Calculated properties

According to MACE-MPA-0 (machine-learned potential), TaGa2Co in No. 22 (remark: doubtful: the cell and its end members may not have kept one structure) has a mixing enthalpy with respect to I4/mmm TaCo3 and I4/mmm TaGa3 of 56.26 meV per atom.